We ran r2SCAN+U on MnSb$_{2}$SiO$_{6}$ [P-1] and found that its modulus of elasticity in shear is 13 GPa and its Young's modulus is 35 GPa.
When Ca6Sn2O [Fm-3m] is calculated with r²SCAN, the modulus of elasticity in shear is 39 GPa and the Young's modulus is 91 GPa.
We ran r²SCAN on Al$_{4}$Nb$_{3}$O$_{14}$ [P3] and found that its modulus of elasticity in shear is 90 GPa and its Young's modulus is 234 GPa.
We ran r2SCAN+rVV10 on BeAl$_{2}$GeAs$_{4}$ [I-4] and found that its modulus of elasticity in shear is 50 GPa and its Young's modulus is 124 GPa.